Simulation summary

Formula	Symmetry	System	Theory	Remark	Step formation energy per period [meV]	Step formation energy per length [meV/Å]
Co	P63/mmc	step along [-12-10] (that of faces tilted towards (0001)) on the (10-11) surface, unreconstructed, terrace ending in a close pair of planes, one layer high, from the vicinal (10-12) surface with terraces 5.5 Å wide, second lowest-energy edge termination in PBEsol, whose least coordinated atom is Co with 7 neighbours	LDA on rescaled PBEsol geometries	the same calculation in r2SCAN+rVV10 missed its lab check; depends on the convention for the terraces' area, here their perpendicular projection	322	132.4